Formula; Space group; Case; Theory; Remark; Result
ordered Hg₀.₅Cd₀.₅Te; P4̄m2; diffusion of interstitial Te, path: the easiest; HSE06 on a learned potential's paths; -; activation energy for migration 0.02 eV
3R-CuO2Rh; -; substitutional Dy impurity at the Cu site; HSE06; "further charges may be stable; 4f levels left out"; "trap level Et − Ev (2+/+) 2.00 eV; trap depth Ec − Et (2+/+) 0.25 eV; trap level Et − Ev (+/0) 2.19 eV; trap depth Ec − Et (+/0) 0.06 eV"
Zn0.933Sn0.067O; P63mc; random alloy; r²SCAN; "The cell didn't keep the structure that is given, since its atoms moved up to 1.1 Å from their sites, so its values are those of a distorted form; The semilocal gap was 0.29 eV narrower at other k-points than at the end members' valleys, so the gap is too wide by about that"; atomic volume 12.1 Å³/atom
Zr₃S(0 1 0) surface; Cmcm; terminated by S over 2 Zr; r²SCAN; -; outward shift δz of outer S atoms with respect to mid-slab -0.19 Å